TaPd₈ (space group I4/mmm, no. 139)
functional: GFN1-xTB (tight binding)
modulus of rigidity (Hill average): 46.11 GPa
aggregate Young's modulus Y (VRH): 126.5 GPa
stiffness matrix element C11: 237.9 GPa
stiffness matrix element C12: 116.7 GPa
stiffness matrix element C13: 143.6 GPa
stiffness matrix element C33: 201.0 GPa

Nb₂O₅ (space group C2/m, no. 12), +2.25% shear strain between [100] and [010]
functional: rSCAN
hole effective mass (harmonic mean over directions): 1.226 m₀